Computed values

Calculations on the elementary step Si₂H₆_ads → 2 SiH₃_ads at the Si-terminated tetragonal WSi₂(112) surface with rev-vdW-DF2 yield a Si-Si distance in the transition state (breaking bond) of 2.57 Å, a magnitude of the transition state's imaginary frequency (rigid slab) of 175 cm-1, a net Bader charge on the adsorbate in the transition state of 0.04 e and a zero-point correction to the forward barrier of -0.03 eV. With rev-vdW-DF2, we obtain for the reaction Si2* → 2 Si* on Ni-terminated δ-Ni2Si(100) (axes b < a < c) (remark: the saddle has no imaginary mode on a rigid slab) a Si-Si distance in the transition state (breaking bond) of 4.20 Å, a net Bader charge on the adsorbate in the transition state of 0.60 e and a zero-point correction to the forward barrier of -0.01 eV. Calculations on the decomposition of surface-bound SiH₂SiH₂ to 2 surface-bound SiH₂ fragments on cobalt/silicon-terminated CoSi(100) with rev-vdW-DF2 (remark: the saddle has no imaginary mode on a rigid slab) yield a Si-Si distance in the transition state (breaking bond) of 3.16 Å, a net Bader charge on the adsorbate in the transition state of 0.36 e and a zero-point correction to the forward barrier of -0.02 eV. With rev-vdW-DF2, we obtain for SiCl₂SiCl₃(ads) → SiCl₃(ads) + SiCl₂(ads) on NbSi₂(10-12) with Si termination (remark: the saddle has no imaginary mode on a rigid slab) a Si-Si distance in the transition state (breaking bond) of 2.71 Å, a net Bader charge on the adsorbate in the transition state of -0.61 e and a zero-point correction to the forward barrier of -0.02 eV. With rev-vdW-DF2, we obtain for the reaction Si2H6* → 2 SiH3* on Si/Ti-terminated C54-TiSi2(131) (axes a < b < c) a Si-Si distance in the transition state (breaking bond) of 3.14 Å, a magnitude of the transition state's imaginary frequency (rigid slab) of 158 cm-1, a net Bader charge on the adsorbate in the transition state of -0.96 e and a zero-point correction to the forward barrier of -0.06 eV. With rev-vdW-DF2, we obtain for the reaction Si2* → 2 Si* on Rh(211) (remark: the barrier may be too low, as DFT didn't follow the whole path) a Si-Si distance in the transition state (breaking bond) of 3.78 Å, a magnitude of the transition state's imaginary frequency (rigid slab) of 97 cm-1, a net Bader charge on the adsorbate in the transition state of 1.31 e and a zero-point correction to the forward barrier of -0.01 eV. Calculations on the reaction Si2* → 2 Si* on Ru(10-15) with rev-vdW-DF2 yield a Si-Si distance in the transition state (breaking bond) of 4.06 Å, a magnitude of the transition state's imaginary frequency (rigid slab) of 93 cm-1, a net Bader charge on the adsorbate in the transition state of 0.61 e and a zero-point correction to the forward barrier of -0.01 eV. Calculations on SiH₃SiH₂SiH₂(ads) → SiH₂SiH₂(ads) + SiH₃(ads) on Mo₅Si₃(110) with Si termination with rev-vdW-DF2 yield a Si-Si distance in the transition state (breaking bond) of 3.01 Å, a magnitude of the transition state's imaginary frequency (rigid slab) of 46 cm-1, a net Bader charge on the adsorbate in the transition state of -0.40 e and a zero-point correction to the forward barrier of 0.04 eV. With rev-vdW-DF2, we obtain for the reaction SiH3SiH2SiH2* → SiH2SiH2* + SiH3* on Si-terminated NiSi2(111) a Si-Si distance in the transition state (breaking bond) of 2.60 Å, a magnitude of the transition state's imaginary frequency (rigid slab) of 158 cm-1, a net Bader charge on the adsorbate in the transition state of 0.10 e and a zero-point correction to the forward barrier of -0.04 eV. Calculations on the reaction Si2H6* → 2 SiH3* on Si-terminated hexagonal MoSi2(10-11) with rev-vdW-DF2 (remark: the saddle is mainly another motion than the bond's breaking) yield a Si-Si distance in the transition state (breaking bond) of 2.36 Å, a magnitude of the transition state's imaginary frequency (rigid slab) of 248 cm-1, a net Bader charge on the adsorbate in the transition state of -0.39 e and a zero-point correction to the forward barrier of -0.06 eV. Calculations on the reaction SiH₃SiH₂* → SiH₃* + SiH₂* on Si-terminated IrSi(011) (axes b < a < c) with rev-vdW-DF2 (remark: further bonds break past the saddle) yield a Si-Si distance in the transition state (breaking bond) of 3.42 Å, a magnitude of the transition state's imaginary frequency (rigid slab) of 111 cm-1, a net Bader charge on the adsorbate in the transition state of 0.68 e and a zero-point correction to the forward barrier of -0.04 eV. With rev-vdW-DF2, we obtain for the elementary step Si₃H₈(ad) → SiH₃SiH₂(ad) + SiH₃(ad) on TiSi(210) terminated by Si atoms (axis order b < c < a) (remark: it probably has a faster way to split) a Si-Si distance in the transition state (breaking bond) of 2.68 Å, a magnitude of the transition state's imaginary frequency (rigid slab) of 115 cm-1, a net Bader charge on the adsorbate in the transition state of -1.22 e and a zero-point correction to the forward barrier of -0.07 eV. With rev-vdW-DF2, we obtain for Si₂* ⟶ 2 Si* on Al₃Ta(110) with Al termination a Si-Si distance in the transition state (breaking bond) of 3.63 Å, a magnitude of the transition state's imaginary frequency (rigid slab) of 37 cm-1, a net Bader charge on the adsorbate in the transition state of -2.57 e and a zero-point correction to the forward barrier of -0.02 eV.